DFT results

With DFT (r2SCAN), we obtain for Sn substituting for Al in Rh4Al [I4/m] (25% Sn) a near-Fermi-level density of states (DOS, window half-width ≈ 0.4 eV) of 0.932 states/eV per atom. Calculations on the (110) face of Ti3TaNb [C2/m] (film thickness 6.4 Å) with hybrid DFT (HSE06) (remark: doubtful: it includes the strain energy of another functional's geometry) yield a γ_surf of 2.26 J m⁻². With vdW-DF2, we obtain for Ca2Cu7Al3 [P2/m] a near-Fermi-level density of states (DOS, window half-width ≈ 0.4 eV) of 0.437 states/eV per atom. Calculations on Au substituting for Ag (14-fold site) in La4PdAg3 [P4/mmm] (1 in 12) with r2SCAN+D3(BJ)-ATM+SOC (remark: doubtful: it includes the strain energy of another functional's geometry) yield a ΔE_sub of -1.27 eV. Calculations on a La substitutional on Hf (LaHf) in ordered Hf0.5Ti0.5F3 [Fm-3m] (sublattice concentration 1/4) with DFT (r2SCAN) yield a spin polarisation in the vicinity of the Fermi level of 100 %, a M_tot per cell of 7 μB and a largest on-site spin moment of 1.372 μB. With r2SCAN+rVV10, we obtain for a neutral vacant Ba site (VBa) (13-fold site) in Ba3SnO [Imma] (30 atoms per supercell, pure elements as reference) a defect formation enthalpy ΔHf of 2.13 eV. With DFT (r2SCAN), we obtain for ordered Cs2PdTe0.5Se1.5 [Pm] (remark: doubtful: the cell and its end members may not have kept one structure) a ΔE_mix vs. Pbam Cs2PdTe2 and Pbam Cs2PdSe2 of 8.178 meV per atom. With DFT (LDA), we obtain for the (100) face of Mg2LaSnGe [I4mm] (film thickness 11.0 Å) a workfunction of 3.90 eV.